(001)-oriented AlW surface (P4/nmm), slab thickness = 11.6 Å | r2SCAN+SOC | surface energy 1.32 J/m²
(100)-oriented Cu4Pt3 surface (I4/mmm), slab thickness = 5.5 Å | r²SCAN | surface energy 1.86 J/m²
(101)-oriented Al4InCo5 surface (P4/mmm), slab thickness = 11.1 Å | GGA-PBEsol | surface energy 2.65 J/m²
(11-20)-oriented NbZr3C2N2 surface (R-3m), slab thickness = 8.1 Å | r²SCAN | surface energy 3.07 J/m²
(10-10)-oriented Cu2Pd6Ge surface (P-62m), slab thickness = 12.5 Å | HSE06 (remark: doubtful: it includes the strain energy of another functional's geometry) | surface energy 1.25 J/m²
Cd5S3Se2 (Imm2), (010) surface, 10.5 Å film | HSE06 | surface energy 0.33 J/m²
(11-20)-oriented Al3CuY2 surface (P3m1), slab thickness = 8.9 Å | PET-OMat-S (machine-learned potential) | surface energy 1.28 J/m²
(11-20)-oriented AgYS2 surface (P3m1), slab thickness = 10.0 Å | PET-OMat-S (machine-learned potential) | surface energy 0.53 J/m²
Ba4CaF10 (I4/m), (101) surface, 10.2 Å film | LDA (remark: doubtful: it includes the strain energy of another functional's geometry) | surface energy 0.79 J/m²
(11-20)-oriented Cu2NiCo surface (R-3m), slab thickness = 6.2 Å | r²SCAN (remark: doubtful: it includes the strain energy of another functional's geometry) | surface energy 2.17 J/m²
(11-20)-oriented TiHfN2 surface (P6_3/mmc), slab thickness = 4.6 Å | PET-OMAD-S (machine-learned potential) | surface energy 2.68 J/m²
(11-20)-oriented NiSiP2 surface (P3m1), slab thickness = 6.9 Å | HSE03 (remark: doubtful: it includes the strain energy of another functional's geometry) | surface energy 1.00 J/m²
(10-10)-oriented PdGdSb surface (P6_3mc), slab thickness = 3.9 Å | r²SCAN | surface energy 1.22 J/m²
(110)-oriented Ru5TaTi4 surface (P4/mmm), slab thickness = 8.7 Å | GGA-PBEsol | surface energy 2.73 J/m²
(001)-oriented PbBa2F6 surface (Immm), slab thickness = 6.4 Å | MACE-MPA-0 (machine-learned potential) | surface energy 0.60 J/m²
ZrTiPd (I4mm), (100) surface, 7.9 Å film | r²SCAN | surface energy 2.05 J/m²
(11-20)-oriented IrCuS2 surface (R-3m), slab thickness = 14.3 Å | optB86b-vdW (remark: doubtful: it includes the strain energy of another functional's geometry) | surface energy 1.19 J/m²
(010)-oriented Cd3MgS3Se surface (Cm), slab thickness = 4.1 Å | HSE06 | surface energy 0.35 J/m²
(110)-oriented AuZr2B2 surface (Cmmm), slab thickness = 12.2 Å | r2SCAN+SOC (remark: doubtful: it includes the strain energy of another functional's geometry) | surface energy 2.55 J/m²
(10-10)-oriented SnPd6Sb2 surface (P-62m), slab thickness = 6.4 Å | r²SCAN | surface energy 1.08 J/m²
(11-20)-oriented YNaSSe surface (R3m), slab thickness = 8.0 Å | LDA (remark: doubtful: it includes the strain energy of another functional's geometry) | surface energy 0.90 J/m²
(11-20)-oriented Hf2AsP surface (R3m), slab thickness = 5.5 Å | mBEEF (remark: doubtful: it includes the strain energy of another functional's geometry) | surface energy 1.59 J/m²
(100)-oriented NiNbSi2 surface (P4/nmm), slab thickness = 7.1 Å | TM (remark: doubtful: it includes the strain energy of another functional's geometry) | surface energy 2.72 J/m²
(001)-oriented ZnCu6Pt5 surface (Immm), slab thickness = 5.7 Å | HSE06 (remark: doubtful: it includes the strain energy of another functional's geometry) | surface energy 1.75 J/m²